* MoW2SiC4 (P3m1), (0001)-plane biaxial strain: -2%: HISS DOS near EF (about ±0.4 eV) 0.351 states/eV per atom
* Pt5FeCr6 (Immm), in the Cr6FeCo5 lattice: SCAN+rVV10 (remark: doubtful: a control may not isolate what it is meant to, or may not be quite as described) DOS near EF (about ±0.4 eV) 0.980 states/eV per atom, electron spin polarization in an energy window around EF 25.41 %, largest on-site spin moment 1.307 μB
* FeCrSr4O6 (C2/m), uniaxially strained by -1.6% along [001]: HSE06 largest on-site spin moment 3.498 μB
* BaLaNSe (Pca21): CAM-B3LYP calculated minimum direct band gap 5.032 eV
* AlLuH6 (R-3m): PBEsol crystallographic density Dx 5.537 g/cm^3, average distance from each atom to its closest neighbor 1.777 Å, lattice parameter a 6.078 Å, unit cell dimension c 5.849 Å, ⟨d⟩ from the Lu site to its 12 NNs 2.221 Å
* Ge5Si10C (P3m1): r2SCAN heat of formation 0.16 eV atom⁻¹
* TmAgS2 (R-3m), in the KTmS2 lattice: HSE06 (remark: doubtful: the cells may be in different spin or electronic states, so their differences needn't come from the stated change) calculated E_gap 0.00 eV
* Al3PdRh2Hf3 (P-62m): HSE06 DOS near EF (about ±0.2 eV) 0.327 states/eV per atom
* VKSe2O8 (C2/m), in the KVS2O8 lattice: sX-LDA largest on-site spin moment 1.919 μB
* Fe3Zn (Fm-3m): PBEsol+SOC total magnetic moment per atom 1.69 Bohr magnetons per atom
* Cr2Pt9Cu (I4/mmm), I4/mmm order with 56% unlike pairs: PBEsol crystallographic density Dx 18.66 g/cm^3, average distance from each atom to its closest neighbor 2.710 Å, lattice parameter a 5.451 Å, unit cell dimension c 23.04 Å
* In2Ag3 (C2/m): WC DOS near EF (about ±0.2 eV) 0.289 states/eV per atom
* Mg4CaBaSb4 (Cmmm), in the BaCaMg4Bi4 lattice: HSE06 average distance from each atom to its closest neighbor 3.072 Å, ⟨d⟩ from the Sb site to its 4 NNs 2.901 Å
* FeCo3Ni3 (R3m): EAM (force field) elastic stiffness coefficient c44 56.18 GPa, νH 0.329, polycrystalline P-wave velocity 5.415 km/s, shear sound speed (polycrystalline) 2.737 km/s, θD^el 409.7 K
* KSbF4 (C2): PBEsol bulk modulus B 19 GPa
* MgCaP2Te3Se3 (P1): TASK calculated E_gap 2.30 eV
* Ag3PO4 (P-43m): PBEsol DOS near EF (about ±0.2 eV) 0.102 states/eV per atom
* CrV3C2N2 (P-6m2): r2SCAN total magnetic moment per atom 0.36 Bohr magnetons per atom
* TiLu3O (Pm-3m): PBEsol total magnetic moment per atom 0.28 Bohr magnetons per atom
* rhombohedral sulphur, (11-20)-plane biaxial strain: -1.5%: GW (G₀W₀@PBEsol) calculated E_gap 3.70 eV [measured: unstrained S (Fddd): band gap = 2.65 eV (direct)]
* Zn5Hg2S7 (I-4m2): PBEsol atomic volume 20.8 Å³/atom
* Ni3O4 (Cmmm), (001)-plane biaxial strain: +1.5%: r2SCAN calculated E_gap 0.00 eV
* Fr2AsOF5 (I4mm), uniaxially strained by -1.6% along [110]: PBEsol (remark: doubtful) hole effective mass (harmonic mean over directions) 2.415 m₀
* La2Te2HF (P-6m2): BLYP elastic stiffness coefficient c13 30.82 GPa, elastic stiffness coefficient c33 96.83 GPa, elastic stiffness coefficient c44 35.18 GPa, νH 0.254, polycrystalline P-wave velocity 4.105 km/s, shear sound speed (polycrystalline) 2.358 km/s